When interstitial F in amorphous In-Ga-Zn oxide (In:Ga:Zn = 2:2:1) (charge -1, as a fluoride ion, with F bonded to Zn at 2.00 Å, In at 2.23 Å, In at 2.30 Å) is calculated with DFT (r2SCAN) (remark: a learned potential made the glass), the highest defect-mode frequency in the harmonic, fixed-host approximation is 367 cm^-1 and the Bader charge of that F is -0.80 e. When Cl interstitial in an amorphous In-Ga mixed oxide (In:Ga = 1:5 by moles of metal) (charge -1, as a chloride ion, with Cl bonded to In at 2.52 Å, Ga at 2.66 Å) is calculated with DFT (r2SCAN) (remark: a learned potential made the glass), the highest defect-mode frequency in the harmonic, fixed-host approximation is 269 cm^-1 and the Bader charge of that Cl is -0.68 e. We ran DFT (r2SCAN) on a single F-for-O substitution in an amorphous oxide with cation composition In:Ga:Zn = 2:3:1 (charge +1, as a fluoride ion, with F bonded to Ga at 2.18 Å, Ga at 2.25 Å, In at 2.29 Å, In at 2.35 Å) (remark: a learned potential made the glass) and found that its highest defect-mode frequency in the harmonic, fixed-host approximation is 343 cm^-1 and its Bader charge of that F is -0.80 e. We ran DFT (r2SCAN) on a single Cl-for-O substitution in an amorphous oxide with cation composition In:Ga:Zn = 2:1:1 (charge +1, as a chloride ion, with Cl bonded to Ga at 2.25 Å, Zn at 2.38 Å) (remark: a learned potential made the glass) and found that its highest defect-mode frequency in the harmonic, fixed-host approximation is 327 cm^-1 and its Bader charge of that Cl is -0.65 e. We ran DFT (r2SCAN) on substitutional F at the O site in amorphous InGaZnO4 quenched at 3 K/ps (fluoride-type F with bonds of 1.99 Å to Ga and of 2.11 and 2.37 Å to Zn, defect in the +1 state) (remark: a learned potential made the glass) and found that its highest defect-mode frequency in the harmonic, fixed-host approximation is 384 cm^-1 and its Bader charge of that F is -0.81 e. We ran DFT (r2SCAN) on interstitial F in amorphous In-Zn oxide (In:Zn = 2:1) (charge -1, as a fluoride ion, with F bonded to Zn at 2.07 Å, Zn at 2.08 Å, Zn at 2.24 Å) (remark: a learned potential made the glass) and found that its highest defect-mode frequency in the harmonic, fixed-host approximation is 309 cm^-1 and its Bader charge of that F is -0.81 e. We ran DFT (r2SCAN) on the Cl_O defect in a-In-Zn-O (In/Zn = 1/3) (charge +1, as a chloride ion, with Cl bonded to Zn at 2.35 Å, Zn at 2.44 Å, Zn at 2.54 Å, In at 2.81 Å) (remark: a learned potential made the glass) and found that its highest defect-mode frequency in the harmonic, fixed-host approximation is 254 cm^-1 and its Bader charge of that Cl is -0.66 e. When Cl interstitial in an amorphous In-Zn mixed oxide (In:Zn = 1:5 by moles of metal) (charge -1, as a chloride ion, with Cl bonded to Zn at 2.44 Å, Zn at 2.57 Å, Zn at 2.76 Å, In at 2.76 Å) is calculated with DFT (r2SCAN) (remark: a learned potential made the glass), the highest defect-mode frequency in the harmonic, fixed-host approximation is 242 cm^-1 and the Bader charge of that Cl is -0.69 e. When O interstitial in an amorphous In-Ga mixed oxide (In:Ga = 2:1 by moles of metal) (charge -2, as an oxide ion, with O bonded to In at 2.12 Å, In at 2.12 Å, In at 2.18 Å, In at 2.39 Å) is calculated with DFT (r2SCAN) (remark: a learned potential made the glass), the highest defect-mode frequency in the harmonic, fixed-host approximation is 515 cm^-1 and the Bader charge of that O is -1.30 e. When O interstitial in an amorphous Ga-Zn mixed oxide (Ga:Zn = 1:5 by moles of metal) (charge -2, as an oxide ion, with O bonded to Zn at 1.93 Å, Zn at 1.97 Å, Zn at 2.00 Å, Zn at 2.00 Å) is calculated with DFT (r2SCAN) (remark: a learned potential made the glass; a lower form exists), the highest defect-mode frequency in the harmonic, fixed-host approximation is 540 cm^-1 and the Bader charge of that O is -1.27 e. We ran DFT (r2SCAN) on the F_O defect in a-Ga-Zn-O (Ga/Zn = 2/1) (defect charge +1, fluoride anion with Ga–F and Zn–F bonds of 1.87 and 1.98 Å, respectively) (remark: a learned potential made the glass) and found that its highest defect-mode frequency in the harmonic, fixed-host approximation is 500 cm^-1 and its Bader charge of that F is -0.78 e. When F interstitial in an amorphous Ga-Zn mixed oxide (Ga:Zn = 1:1 by moles of metal) (-1 charge state, F as fluoride coordinated to three Zn atoms at 2.07, 2.11 and 2.27 Å) is calculated with DFT (r2SCAN) (remark: a learned potential made the glass), the highest defect-mode frequency in the harmonic, fixed-host approximation is 313 cm^-1 and the Bader charge of that F is -0.81 e. When F_i in a-In-Ga-Zn-O (In:Ga:Zn = 1:2:1) (charge -1, as a fluoride ion, with F bonded to Zn at 1.97 Å, Ga at 1.99 Å, Zn at 2.10 Å) is calculated with DFT (r2SCAN) (remark: a learned potential made the glass), the highest defect-mode frequency in the harmonic, fixed-host approximation is 442 cm^-1 and the Bader charge of that F is -0.79 e.